Calculated properties

With r2SCAN+rVV10 on rescaled PBEsol geometries, we obtain for the close-packed A-step edge (square microfacet) on the (111) face of cubic Ir in Fm-3m (no reconstruction, monolayer-high) (remark: not checked against measurements; not resolved from the numerical error) a step-step repulsion coefficient A (in an energy per length of A/w² for terraces of width w) of 218 meV Å.
Calculations on the close-packed A-step edge (square microfacet) on the (111) face of cubic Cu in Fm-3m (no reconstruction, monolayer-high) with PBEsol (remark: not checked against measurements; not resolved from the numerical error) yield a step-step repulsion coefficient A (in an energy per length of A/w² for terraces of width w) of 32 meV Å.